{"compound": "TaV2Ni6Mg3", "space_group": "Cmmm", "method": "PET-OMat-S (machine-learned potential)", "lowest zone-centre optic mode frequency (negative when imaginary) [cm⁻¹]": 99.60}
{"compound": "Ag4CuAl3", "space_group": "#10", "method": "PBEsol", "lowest zone-centre optic mode frequency (negative when imaginary) [cm⁻¹]": 52.97}
{"compound": "ordered AlZrTe0.5Se0.5", "space_group": "#99", "method": "PET-OMat-S (machine-learned potential)", "lowest zone-centre optic mode frequency (negative when imaginary) [cm⁻¹]": -27.00}
{"compound": "La3Pd2Ge2", "space_group": "#71", "method": "PBEsol", "lowest zone-centre optic mode frequency (negative when imaginary) [cm⁻¹]": 26.99}
{"compound": "MnFe8Pd3", "space_group": "#47", "method": "PBEsol", "lowest zone-centre optic mode frequency (negative when imaginary) [cm⁻¹]": 115.3}
{"compound": "Na2InH5", "space_group": "#123", "method": "PET-OMAD-S (machine-learned potential)", "lowest zone-centre optic mode frequency (negative when imaginary) [cm⁻¹]": -406.1}
{"compound": "IrRh2Fe3Pd2", "space_group": "#69", "method": "MACE-MPA-0 (machine-learned potential)", "lowest zone-centre optic mode frequency (negative when imaginary) [cm⁻¹]": 60.56}
{"compound": "CaC2", "space_group": "P-1", "method": "PET-OMAD-S (machine-learned potential)", "lowest zone-centre optic mode frequency (negative when imaginary) [cm⁻¹]": 231.8}
{"compound": "Sc2MnAuC", "space_group": "#123", "method": "PET-OMat-S (machine-learned potential)", "remark": "not the ground state", "lowest zone-centre optic mode frequency (negative when imaginary) [cm⁻¹]": 83.82}
{"compound": "Sr2Sn2SeS3", "space_group": "I4/mmm", "method": "PET-MAD-S 1.6 (machine-learned potential)", "lowest zone-centre optic mode frequency (negative when imaginary) [cm⁻¹]": -141.9}
{"compound": "Mg3Cu3Sb4", "space_group": "P-43m", "method": "PET-OMat-S (machine-learned potential)", "lowest zone-centre optic mode frequency (negative when imaginary) [cm⁻¹]": 10.65}
{"compound": "Zr5IrGa2", "space_group": "#139", "method": "MACE-MPA-0 (machine-learned potential)", "lowest zone-centre optic mode frequency (negative when imaginary) [cm⁻¹]": 54.80}